rhombohedral Sc2Ru3Ni (space group R-3m, No. 166) | r²SCAN | phonon contribution to the basal-plane electrical resistivity at room temperature: 26.93 μΩ·cm | c-axis electron-phonon resistivity at room temperature: 136.3 μΩ·cm | electron-phonon coupling strength λ: 0.482 | electron mean free path λ (300 K): 6.093 nm
cubic Zn6SnO8 (space group Fm-3m, No. 225) | GGA-PBEsol | elastic constant C44: 75.97 GPa | Poisson's ratio (Hill): 0.328 | isotropic aggregate VP: 5.896 km/s | polycrystalline transverse sound velocity: 2.982 km/s | θD from the mean sound velocity: 452.8 K
GaSb3N3As (space group P3m1) | HSE | mean atomic volume: 21 Å³ per atom
Ba2IrNiO6 (space group Fm-3m) | HISS | magnetic moment: 0.5 μB per atom
monoclinic SrPtAs2 (space group P2/m, No. 10) | PET-OMAD-S (machine-learned potential) | bulk elastic modulus: 62 GPa
rhombohedral BaReF6 (space group R-3, No. 148) | r²SCAN | minimum optical phonon frequency ω_min at the Γ point (imaginary modes negative): 20.93 cm⁻¹
orthorhombic manganese(II) telluride (space group Cmc21, No. 36), +2.4% equibiaxial strain in (100), other strain components zero | LDA | max. atomic spin moment ms: 4.542 μ_B; vs experiment: unstrained MnTe (NiAs type, P63/mmc): ordered moment = 5 μB (for Mn)
trigonal K2AgIrCl6 (space group P-3m1, No. 164), +1% axial strain in the [1-100] direction | HSE | lattice parameter along the a axis: 7.025 Å | lattice parameter c: 6.874 Å | density ρ: 3.363 g/cc | average nearest-neighbor distance: 2.575 Å | shortest bond length from Cl to its first coordination sphere: 2.354 Å | longest Cl bond length in the first coordination shell: 2.355 Å
orthorhombic Hf3WCN3 (space group Amm2, No. 38) | r²SCAN | mean atomic volume: 11 Å³ per atom
rhombohedral Ba2IrCu (space group R3m, No. 160), +1.5% equibiaxial strain in (0001), other strain components zero | HSE (remark: doubtful) | average Fermi velocity: 3.122 10⁵ m/s
hexagonal YNbN2 (space group P63/mmc, No. 194) | HSE (remark: without LO-TO splitting) | highest phonon wavenumber at q = 0 (without LO–TO splitting): 695 cm⁻¹
tetragonal ordered CdSe0.5S0.5 (space group P-4m2, No. 115), periodic 3/3 multilayer | PET-OMat-S (machine-learned potential) | mean atomic volume: 28 Å³ per atom
cubic tungsten mononitride (space group Pm-3m, No. 221), +1% (001) biaxial strain | r²SCAN | computed bandgap energy: 0.0 eV
monoclinic TiSiN2O (space group Cc, No. 9) | GGA-PBEsol | ΔHf: -1.8 eV per atom
trigonal Ga3AlN3As (space group P3m1, No. 156) | PET-OMat-S (machine-learned potential) | mean atomic volume: 14 Å³ per atom
tetragonal YIrPO (space group P4/nmm, No. 129) | SevenNet-l3i5 (machine-learned potential) | polycrystalline shear modulus in the Voigt-Reuss-Hill approximation: 48.85 GPa | E_VRH: 127.9 GPa | elastic constant C11: 215.9 GPa | elastic constant C12: 105.4 GPa | elastic constant C13: 76.28 GPa | elastic constant C33: 119.0 GPa